Simulation summary

- strontium potassium thallium oxide SrKTlO<sub>2</sub> (space group #12): vdW-DF-C09 harmonic mean of the directional hole effective masses 1.595 m₀, mixing enthalpy with respect to R-3m SrTl<sub>2</sub>O<sub>2</sub> and R-3m SrK<sub>2</sub>O<sub>2</sub> -134.0 meV per atom
- Pb<sub>2</sub>Sb<sub>2</sub>O<sub>7</sub> (space group #74): evGW0@r2SCAN computed electronic band gap 3.28 eV
- W2CrMo3 (space group Amm2): PET-OMat-S (machine-learned potential) modulus of rigidity (Hill average) 118.3 GPa, Young's modulus (Voigt–Reuss–Hill average) 307.8 GPa, largest normal-mode wavenumber at the simulation cell's Brillouin-zone center 272.0 cm⁻¹, mixing enthalpy with respect to I4/mmm WCr<sub>2</sub> and I4/mmm WMo<sub>2</sub> 34.33 meV per atom, Voigt-Reuss-Hill Poisson ratio ν<sub>VRH</sub> 0.301, longitudinal sound speed in the polycrystalline material 5.690 km/s
- manganese nickel palladium selenide MnNiPdSe<sub>6</sub> (space group #149): r2SCAN+rVV10 (remark: not the ground state) average volume per atom 19.7 Å3/atom
- In<sub>4</sub>AlPAs<sub>4</sub> (space group #44), at 4.5 GPa: r2SCAN average volume per atom 25.1 Å3/atom
- Mn-Au compound MnAu<sub>5</sub> (space group #189), at 6 GPa: LDA net magnetization 0.70 μB per atom
- W-Pt compound WPt (space group #51): PBEsol (remark: without LO-TO splitting) maximum zone-center phonon frequency (no LO-TO splitting) 186 cm⁻¹
- Ba2WO5 (space group Pnma), +2.4% uniaxial strain along [100]: r2SCAN (remark: without LO-TO splitting) maximum zone-center phonon frequency (no LO-TO splitting) 839 cm⁻¹
- Sr-Ag-Au compound SrAg<sub>2</sub>Au<sub>2</sub> (space group #139): r2SCAN+rVV10 (remark: doubtful: it includes the strain energy of another functional's geometry) formation energy from the elements -0.39 eV/atom
- BaMgS<sub>2</sub>O<sub>8</sub> (space group #148): evGW0@r2SCAN computed E<sub>g</sub> (direct) 9.687 eV
- BeHg3SeTe3 (space group R3m): r2SCAN crystal density 7.251 g/cc, average nearest-neighbor distance 2.631 Å, unit-cell edge length a 4.412 Å, c 43.72 Å, average nearest-neighbor distance at the 4-coordinate Be site 2.582 Å
- hafnium zirconium carbide HfZr<sub>2</sub>C<sub>3</sub> (space group #156), -0.8% biaxial strain in the (0001) plane: HSE06 unit-cell edge length a 3.549 Å, c 8.829 Å, crystal density 6.846 g/cc, average nearest-neighbor distance 2.181 Å, shortest C–X distance (X in the first shell) 2.177 Å, longest C bond length in the first coordination shell 2.200 Å